Simulation summary

When a C atom (in C12H29N3Ta; bonded to N and 3 C) of reacted Ta(NtBu)(NEt2)3 (split into C12H29N3Ta (on Si) and C4H10N (on Si)) on bare Si(100), with buckled dimers (p(2×2)) (coverage 0.42 per nm²) is calculated with r²SCAN+rVV10 (remark: other products may be lower), the C-N bond distance is 1.49 Å, the minimum C–C bond length is 1.52 Å, the largest bond length d(C–C) is 1.53 Å and the height above the topmost non-hydrogen atom of the adsorbate-free surface is 2.1 Å.

When a C atom (bonded to N and 3 C; one of 2 alike) of intact adsorbed SiH2(NHtBu)2 on bare Mo(110) (coverage 0.65 per nm²) is calculated with r²SCAN+rVV10 (remark: at best metastable, as a reacted form is lower), the C-N bond distance is 1.50 Å, the minimum C–C bond length is 1.52 Å, the largest bond length d(C–C) is 1.53 Å and the height above the topmost non-hydrogen atom of the adsorbate-free surface is 3.6 Å.